Crystal, Case, Method, Remark, Result
reaction Ru(acac)2(CO)2* → Ru(acac)2(CO)* + CO* on Al-terminated RuAl(100) precovered with 1.9 acac per nm², "1.61 nm² cell, acac: acetylacetonate", harmonic transition-state theory on optB88-vdW//rev-vdW-DF2, "the same calculation in rev-vdW-DF2 missed its lab check on clean surfaces' barriers; the barrier may be too high, as the path starts above the reactants' lowest state; the saddle has no imaginary mode on a rigid slab; may be too fast, as any rise to the separated fragments isn't counted", "log10(k1/s⁻¹), forward step, T = 200 °C -2.2; log10(k1/s⁻¹), forward step, T = 300 °C 0.5; log10(k1/s⁻¹), forward step, T = 400 °C 2.3"
dissociation step *Al(CH₃)F → *AlF + *CH₃ on the (110) facet of NiAl terminated by both Al and Ni, -, harmonic transition-state theory on RPBE//rev-vdW-DF2, -, "log10(k1/s⁻¹), forward step, T = 200 °C 1.6; log10(k1/s⁻¹), forward step, T = 300 °C 3.4; log10(k1/s⁻¹), forward step, T = 400 °C 4.7; log10 kb (s⁻¹ per site, unit coverages) at 300 °C 11.5"
the reaction SiI2OC(CH3)(CHC(CH3)(O))* → acac* + SiI2* on Si-terminated CoSi2(111), acac: acetylacetonate, harmonic transition-state theory on r2SCAN+rVV10//rev-vdW-DF2, the same calculation in rev-vdW-DF2 missed its lab check on barriers, "log10(k1/s⁻¹), forward step, T = 200 °C 4.5; log10(k1/s⁻¹), forward step, T = 300 °C 6.3; log10(k1/s⁻¹), forward step, T = 400 °C 7.5; log10 kb (s⁻¹ per site, unit coverages) at 300 °C 9.7"
step in which adsorbed CH₂CH and adsorbed O react to give adsorbed CH₂C and adsorbed OH on Ir(111), -, harmonic transition-state theory on RPBE//rev-vdW-DF2, -, "log10 k_fwd (s⁻¹ per site, unit coverages) at 200 °C 1.2; log10 k_fwd (s⁻¹ per site, unit coverages) at 300 °C 3.4; log10 k_fwd (s⁻¹ per site, unit coverages) at 400 °C 4.9; log10 kb (s⁻¹ per site, unit coverages) at 300 °C 1.2"
dissociation of MoO(NH)(OH)Cl₂* into MoO(OH)Cl₂* and NH* on Mo/N-terminated β-Mo₂N(001), -, harmonic transition-state theory on rev-vdW-DF2, "this method missed its lab check on barriers; a lower path, on which other bonds change too, may exist; a much lower path may exist", "log10(k1/s⁻¹), forward step, T = 200 °C -1.3; log10(k1/s⁻¹), forward step, T = 300 °C 1.4; log10(k1/s⁻¹), forward step, T = 400 °C 3.3; log10 kb (s⁻¹ per site, unit coverages) at 300 °C -5.4"
Mo(PF₂)₂(PF₃)₂* dissociation into Mo(PF₂)(PF₃)₂* and PF₂* on Mo(110), -, harmonic transition-state theory on RPBE//rev-vdW-DF2, an earlier saddle may be higher, "log10(k1/s⁻¹), forward step, T = 200 °C 6.5; log10(k1/s⁻¹), forward step, T = 300 °C 7.6; log10(k1/s⁻¹), forward step, T = 400 °C 8.3; log10 kb (s⁻¹ per site, unit coverages) at 300 °C 7.9"
reaction Ru(PhEt)(chd)* → Ru(PhEt)* + chd* on Ru(0001) precovered with 10.1 H per nm², "1.59 nm² cell, PhEt: ethylbenzene, chd: 1,3-cyclohexadiene", harmonic transition-state theory on optB88-vdW//rev-vdW-DF2, "the same calculation in rev-vdW-DF2 missed its lab check on clean surfaces' barriers; the search may have missed a lower arrangement of the layer; only an estimate, as no saddle converged; may be too fast, as any rise to the separated fragments isn't counted", "log10(k1/s⁻¹), forward step, T = 200 °C -22.2; log10(k1/s⁻¹), forward step, T = 300 °C -15.6; log10(k1/s⁻¹), forward step, T = 400 °C -11.0; log10 γ (reaction probability per gas-phase collision with the surface, no blocking by the layer, 300 °C) -20.3"
CH₃CH₂CH₃* → CH₃CH₂CH₂* + H* on the Al-terminated Al₃Ti(110) surface, -, harmonic transition-state theory on rev-vdW-DF2, this method missed its lab check on barriers, "log10(k1/s⁻¹), forward step, T = 200 °C -4.1; log10(k1/s⁻¹), forward step, T = 300 °C -1.3; log10(k1/s⁻¹), forward step, T = 400 °C 0.6; log10 kb (s⁻¹ per site, unit coverages) at 300 °C 3.6; log10 of the reactive sticking coefficient at 300 °C -14.1"
dissociation of adsorbed Co(CH₂CHCH₂) into adsorbed Co(CH₂CHCH) and H on the Co/Si-terminated CoSi(100) surface, -, harmonic transition-state theory on optB88-vdW//rev-vdW-DF2, the same calculation in rev-vdW-DF2 missed its lab check on barriers, "log10(k1/s⁻¹), forward step, T = 200 °C 5.7; log10(k1/s⁻¹), forward step, T = 300 °C 6.9; log10(k1/s⁻¹), forward step, T = 400 °C 7.8; log10 kb (s⁻¹ per site, unit coverages) at 300 °C 11.0"
RhCl(PF₃)* dissociation into RhCl* and PF₃* on I-precovered Rh(111) (4.0 I/nm²), A = 1.01 nm², harmonic transition-state theory on rev-vdW-DF2, "this method missed its lab check on clean surfaces' barriers; the barrier may be too high, as the path starts above the reactants' lowest state", "log10(k1/s⁻¹), forward step, T = 200 °C 0.2; log10(k1/s⁻¹), forward step, T = 300 °C 2.3; log10(k1/s⁻¹), forward step, T = 400 °C 3.7; log10 kb (s⁻¹ per site, unit coverages) at 300 °C 0.9"
elementary step SiCl₃N(CH₃)₂* + * → SiCl₂N(CH₃)₂* + Cl* on tetragonal WSi₂(112) with Si termination, -, harmonic transition-state theory on rev-vdW-DF2, this method missed its lab check on barriers, "log10(k1/s⁻¹), forward step, T = 200 °C 5.7; log10(k1/s⁻¹), forward step, T = 300 °C 6.9; log10(k1/s⁻¹), forward step, T = 400 °C 7.7; log10 kb (s⁻¹ per site, unit coverages) at 300 °C -6.0; log10 of the reactive sticking coefficient at 300 °C -3.7"
the reaction TaF* + H* → Ta* + HF* on Al-terminated Al3Ta(110), -, harmonic transition-state theory on optB88-vdW//rev-vdW-DF2, "the same calculation in rev-vdW-DF2 missed its lab check on barriers; the saddle is only one stage's, and another may be higher; DFT didn't follow the whole path", "log10 k_fwd (s⁻¹ per site, unit coverages) at 200 °C -9.5; log10 k_fwd (s⁻¹ per site, unit coverages) at 300 °C -5.4; log10 k_fwd (s⁻¹ per site, unit coverages) at 400 °C -2.5; log10 kb (s⁻¹ per site, unit coverages) at 300 °C 11.9"
the reaction SiHI* → SiI* + H* on Si-terminated Mo5Si3(110), -, harmonic transition-state theory on optB88-vdW//rev-vdW-DF2, the same calculation in rev-vdW-DF2 missed its lab check on barriers, "log10(k1/s⁻¹), forward step, T = 200 °C 6.3; log10(k1/s⁻¹), forward step, T = 300 °C 7.4; log10(k1/s⁻¹), forward step, T = 400 °C 8.2; log10 kb (s⁻¹ per site, unit coverages) at 300 °C 5.7"
the reaction Hf(N(CH3)2)* → Hf(CH3NCH2)* + H* on Hf/N-terminated HfN(100), -, harmonic transition-state theory on RPBE//rev-vdW-DF2, "the program warned about an electronic state; the barrier may be too low, as DFT didn't follow the whole path", "log10(k1/s⁻¹), forward step, T = 200 °C 8.3; log10(k1/s⁻¹), forward step, T = 300 °C 9.1; log10(k1/s⁻¹), forward step, T = 400 °C 9.6; log10 kb (s⁻¹ per site, unit coverages) at 300 °C 6.2"
AlCl₃ + CoCl₂ → AlCl₄ + CoCl reaction with all species adsorbed on Al/Co-terminated CoAl(110), -, harmonic transition-state theory on optB88-vdW//rev-vdW-DF2, "the same calculation in rev-vdW-DF2 missed its lab check on barriers; only an estimate, as no saddle converged", "log10 k_fwd (s⁻¹ per site, unit coverages) at 200 °C 0.6; log10 k_fwd (s⁻¹ per site, unit coverages) at 300 °C 2.7; log10 k_fwd (s⁻¹ per site, unit coverages) at 400 °C 4.1"
the reaction Zn(iPr-amd)(C2H5)* → Zn(C2H5)* + iPr-amd* on Cu(111), "iPr-amd: N,N'-diisopropylacetamidinate", harmonic transition-state theory on rev-vdW-DF2, this method missed its lab check on barriers, "log10(k1/s⁻¹), forward step, T = 200 °C 12.7; log10(k1/s⁻¹), forward step, T = 300 °C 12.7; log10(k1/s⁻¹), forward step, T = 400 °C 12.7; log10 kb (s⁻¹ per site, unit coverages) at 300 °C 9.8; log10 of the reactive sticking coefficient at 300 °C 0.0"
CH₃N(C)CHCHN(CH₂)CH₂* → CH₂N(CH₂)CHCH* + CH₃NC* reaction on nickel-terminated δ-Ni₂Si(100) (axes b < a < c), -, harmonic transition-state theory on optB88-vdW//rev-vdW-DF2, the same calculation in rev-vdW-DF2 missed its lab check on barriers, "log10(k1/s⁻¹), forward step, T = 200 °C 1.1; log10(k1/s⁻¹), forward step, T = 300 °C 3.2; log10(k1/s⁻¹), forward step, T = 400 °C 4.7; log10 kb (s⁻¹ per site, unit coverages) at 300 °C -1.3"
CH₃N* → CH₃* + N* on the Si-terminated NbSi₂(10-12) surface, -, harmonic transition-state theory on rev-vdW-DF2, this method missed its lab check on barriers; the surface itself rearranges, "log10(k1/s⁻¹), forward step, T = 200 °C -4.9; log10(k1/s⁻¹), forward step, T = 300 °C -1.6; log10(k1/s⁻¹), forward step, T = 400 °C 0.7; log10 kb (s⁻¹ per site, unit coverages) at 300 °C -5.4"
surface reaction MoBr₂_ad → MoBr_ad + Br_ad on Si-terminated MoSi₂(112) (tetragonal phase) in the presence of 12.1 coadsorbed O per nm², A = 1.24 nm², harmonic transition-state theory on RPBE//rev-vdW-DF2, the surface itself rearranges; a bond is so stretched that an adsorbate may be little more than its pieces; the layer has a lower arrangement that the search missed; the saddle has no imaginary mode on a rigid slab; may include a further rebuilding of the surface, "log10(k1/s⁻¹), forward step, T = 200 °C 2.9; log10(k1/s⁻¹), forward step, T = 300 °C 4.6; log10(k1/s⁻¹), forward step, T = 400 °C 5.7"
dissociation of adsorbed CH₃C(O)NC into adsorbed CH₂C(O)NC and H on Ni(111), -, harmonic transition-state theory on rev-vdW-DF2, this method missed its lab check on barriers, "log10(k1/s⁻¹), forward step, T = 200 °C -0.7; log10(k1/s⁻¹), forward step, T = 300 °C 1.5; log10(k1/s⁻¹), forward step, T = 400 °C 3.1; log10 kb (s⁻¹ per site, unit coverages) at 300 °C 7.7"
fragmentation of surface-bound SiI into adsorbed I and Si atoms on the Si-terminated (011) facet of PtSi (Miller indices for b < a < c), -, harmonic transition-state theory on RPBE//rev-vdW-DF2, -, "log10(k1/s⁻¹), forward step, T = 200 °C 10.9; log10(k1/s⁻¹), forward step, T = 300 °C 11.2; log10(k1/s⁻¹), forward step, T = 400 °C 11.4; log10 kb (s⁻¹ per site, unit coverages) at 300 °C 8.1"
"splitting of CH₂NH* into CH₂* and NH* on the scandium/silicon-terminated (010) face of ScSi (c the shortest axis, b the longest)", -, harmonic transition-state theory on r2SCAN+rVV10//rev-vdW-DF2, the same calculation in rev-vdW-DF2 missed its lab check on barriers; the program warned about an electronic state, "log10(k1/s⁻¹), forward step, T = 200 °C -3.2; log10(k1/s⁻¹), forward step, T = 300 °C -0.3; log10(k1/s⁻¹), forward step, T = 400 °C 1.7; log10 kb (s⁻¹ per site, unit coverages) at 300 °C -0.9; log10 of the reactive sticking coefficient at 300 °C -0.8"
the reaction Ti(CH3CH(CH3)OH)(CH3CH(CH3)O)2N* → Ti(CH3CH(CH3)O)2N* + CH3CH(CH3)OH* on N/Ti-terminated TiN(100), -, harmonic transition-state theory on optB88-vdW//rev-vdW-DF2, the same calculation in rev-vdW-DF2 missed its lab check on barriers, "log10(k1/s⁻¹), forward step, T = 200 °C 9.0; log10(k1/s⁻¹), forward step, T = 300 °C 9.7; log10(k1/s⁻¹), forward step, T = 400 °C 10.2; log10 kb (s⁻¹ per site, unit coverages) at 300 °C 12.7"
bond scission of adsorbed SiHN(CH₃)₂ that gives N(CH₃)₂* and SiH* on the Si-terminated (10-12) surface of TaSi₂, -, harmonic transition-state theory on rev-vdW-DF2, this method missed its lab check on barriers, "log10(k1/s⁻¹), forward step, T = 200 °C 10.0; log10(k1/s⁻¹), forward step, T = 300 °C 10.6; log10(k1/s⁻¹), forward step, T = 400 °C 11.0; log10 kb (s⁻¹ per site, unit coverages) at 300 °C 7.9"